Zn₂NBr [Pna2₁] by r²SCAN+rVV10 → magnetic moment per atom 0.00 μB/atom
TaNBr2 [Imm2] by r²SCAN+rVV10 → magnetic moment per atom 0.00 μB/atom
CsAs₄O₆I [P6/mmm] by r²SCAN+rVV10 → magnetic moment per atom 0.00 μB/atom
LaThPbSb [R3m] by r2SCAN → magnetic moment per atom 0.00 μB/atom
WB₃ (tungsten triboride) [C2/m] by r2SCAN → magnetic moment per atom 0.00 μB/atom
Cs2SnCl4 [Aea2] by r²SCAN+rVV10 → magnetic moment per atom 0.00 μB/atom
PtS (platinum monosulfide) [P4₂/mmc] by r²SCAN+rVV10 → magnetic moment per atom 0.00 μB/atom
LiBaSb [Pnma] by r²SCAN+rVV10 → magnetic moment per atom 0.00 μB/atom
Lu₃Zr₄Pd₈ [I4/mmm] by r2SCAN → magnetic moment per atom 0.00 μB/atom
Li₂PtSb [F4̄3m] by r²SCAN+rVV10 → magnetic moment per atom 0.00 μB/atom
KZnScTe₃ [Cmcm] by r2SCAN → magnetic moment per atom 0.00 μB/atom
ScAl₂Te₄ [R3̄m] by r²SCAN+rVV10 → magnetic moment per atom 0.01 μB/atom
BaLa₂Se₄ [I4̄2d] by r2SCAN → magnetic moment per atom 0.00 μB/atom
CaNiH₃ [Pm3̄m] by r²SCAN+rVV10 → magnetic moment per atom 0.00 μB/atom
Cs2CuRhF6 [P-3m1] by r2SCAN → magnetic moment per atom 0.00 μB/atom
ice VIII (dihydrogen monoxide) by r2SCAN → magnetic moment per atom 0.00 μB/atom